First-principles data

| compound | space group | method | result |
|---|---|---|---|
| NbGeAs | P4/nmm | DFT (r2SCAN) | ρ_ph(300 K) along the best-conducting direction (r2SCAN) 56.46 μΩ-cm |
| RhPtBe2 | Fm-3m | DFT (r2SCAN) | ρ_ph(300 K) along the best-conducting direction (r2SCAN) 2.75 μΩ-cm |
| AlB2-type ScB2 | - | DFT (r2SCAN) | ρ_ph(300 K) along the best-conducting direction (r2SCAN) 8.42 μΩ-cm; ratio of the largest to the smallest principal resistivity calculated with r2SCAN 1.11; Ziman resistivity ρ_e-ph at T = 77 K (r²SCAN) 0.22 μΩ-cm; phonon-limited (1/ρ)(dρ/dT) at T = 300 K 0.56 % per K; Drude relaxation time at 300 K (r2SCAN) 18.1 fs; plasma energy ħω_p (r2SCAN) 5.57 eV |
| ThPo | Pm-3m | DFT (r2SCAN) | ρ_ph(300 K) along the best-conducting direction (r2SCAN) 9.95 μΩ-cm; ratio of the largest to the smallest principal resistivity calculated with r2SCAN 1; Ziman resistivity ρ_e-ph at T = 77 K (r²SCAN) 2.08 μΩ-cm; r2SCAN relative temperature coefficient of the electron-phonon resistivity, d(ln ρ)/dT, at 300 K 0.34 % per K; Drude scattering time τ at 300 K 29.9 fs; plasma energy ħω_p (r2SCAN) 4.06 eV |
| HfCu2Zn | Fm-3m | DFT (r2SCAN) | ρ_ph(300 K) along the best-conducting direction (r2SCAN) 17.11 μΩ-cm; ratio of the largest to the smallest principal resistivity calculated with r2SCAN 1; Ziman resistivity ρ_e-ph at T = 77 K (r²SCAN) 3.38 μΩ-cm; r2SCAN relative temperature coefficient of the electron-phonon resistivity, d(ln ρ)/dT, at 300 K 0.348 % per K; Drude relaxation time at 300 K (r2SCAN) 11.7 fs; plasma energy ħω_p (r2SCAN) 4.95 eV |
| LaThBeSi3 | Imm2 | DFT (r2SCAN) | ρ_ph(300 K) along the best-conducting direction (r2SCAN) 12.21 μΩ-cm; ratio of the largest to the smallest principal resistivity calculated with r2SCAN 2.04; Ziman resistivity ρ_e-ph at T = 77 K (r²SCAN) 2.09 μΩ-cm; phonon-limited (1/ρ)(dρ/dT) at T = 300 K 0.40 % per K; Drude relaxation time at 300 K (r2SCAN) 17.5 fs; plasma energy ħω_p (r2SCAN) 3.94 eV |
| LaMg2Si2 | P4/mmm | DFT (r2SCAN) | ρ_ph(300 K) along the best-conducting direction (r2SCAN) 17.42 μΩ-cm; ratio of the largest to the smallest principal resistivity calculated with r2SCAN 2.05; Ziman resistivity ρ_e-ph at T = 77 K (r²SCAN) 2.69 μΩ-cm; phonon-limited (1/ρ)(dρ/dT) at T = 300 K 0.38 % per K; Drude relaxation time at 300 K (r2SCAN) 15.6 fs; plasma energy ħω_p (r2SCAN) 3.86 eV |
| δ′-Ti2N | - | DFT (r2SCAN) | ρ_ph(300 K) along the best-conducting direction (r2SCAN) 34.96 μΩ-cm; ratio of the largest to the smallest principal resistivity calculated with r2SCAN 1.32; Ziman resistivity ρ_e-ph at T = 77 K (r²SCAN) 3.95 μΩ-cm; r2SCAN relative temperature coefficient of the electron-phonon resistivity, d(ln ρ)/dT, at 300 K 0.419 % per K; Drude relaxation time at 300 K (r2SCAN) 13.4 fs; plasma energy ħω_p (r2SCAN) 3.09 eV |
| Li2YCu2As2 | R-3m | DFT (r2SCAN) | ρ_ph(300 K) along the best-conducting direction (r2SCAN) 48.61 μΩ-cm; ratio of the largest to the smallest principal resistivity calculated with r2SCAN 1.3; Ziman resistivity ρ_e-ph at T = 77 K (r²SCAN) 12.26 μΩ-cm; r2SCAN relative temperature coefficient of the electron-phonon resistivity, d(ln ρ)/dT, at 300 K 0.348 % per K; Drude relaxation time at 300 K (r2SCAN) 6.4 fs; plasma energy ħω_p (r2SCAN) 3.65 eV |
| YbNiAl4 | Cmcm | DFT (r2SCAN) | ρ_ph(300 K) along the best-conducting direction (r2SCAN) 6.36 μΩ-cm; ratio of the largest to the smallest principal resistivity calculated with r2SCAN 3.65; phonon-limited electrical resistivity at 77 K from the Ziman formula 1.40 μΩ-cm; r2SCAN relative temperature coefficient of the electron-phonon resistivity, d(ln ρ)/dT, at 300 K 0.38 % per K; Drude relaxation time at 300 K (r2SCAN) 31.5 fs; plasma energy ħω_p (r2SCAN) 3.79 eV |
| ScTaC2 | R-3m | DFT (r2SCAN) | ρ_ph(300 K) along the best-conducting direction (r2SCAN) 17.91 μΩ-cm; ratio of the largest to the smallest principal resistivity calculated with r2SCAN 1.03; Ziman resistivity ρ_e-ph at T = 77 K (r²SCAN) 1.74 μΩ-cm; r2SCAN relative temperature coefficient of the electron-phonon resistivity, d(ln ρ)/dT, at 300 K 0.477 % per K; Drude relaxation time at 300 K (r2SCAN) 19.7 fs; plasma energy ħω_p (r2SCAN) 3.71 eV |
| LiNi2P2 | I4/mmm | DFT (r2SCAN) | ρ_ph(300 K) along the best-conducting direction (r2SCAN) 18.59 μΩ-cm; ratio of the largest to the smallest principal resistivity calculated with r2SCAN 1.2; phonon-limited electrical resistivity at 77 K from the Ziman formula 2.74 μΩ-cm; r2SCAN relative temperature coefficient of the electron-phonon resistivity, d(ln ρ)/dT, at 300 K 0.385 % per K; Drude relaxation time at 300 K (r2SCAN) 11.4 fs; plasma energy ħω_p (r2SCAN) 4.52 eV |